crystal & symmetry & theory & bulk modulus [GPa] \\
\hline
L12 Mg3Sn & - & PET-OMat-S (machine-learned potential) & 43 \\
InAl2Sb3 & P3m1 & BLYP+D3 & 46 \\
rhombohedral Li2ZrMoO6 & R3 & PET-OMAD-S (machine-learned potential) & 101 \\
Be3MgO4 & Amm2 & MACE-MPA-0 (machine-learned potential) & 156 \\